Computed values

B3LYP-D4/C-PCM with 12 explicit outer waters gives the aqueous [Bi(C3H4N2)2(H2O)6]³⁺ ion (dodecahedral, singlet, ligand bound by 2 ring N, protonated at ring N ×2; ligand, in any protonation state: imidazole) an average Bi–N(ring) bond length of 2.402 Å, a mean Bi–O(H2O) bond length of 2.662 Å, a number of solute–H···OH₂ hydrogen bonds to the outer waters of 12 and a number of hydrogen bonds accepted from outer-sphere water molecules of 4.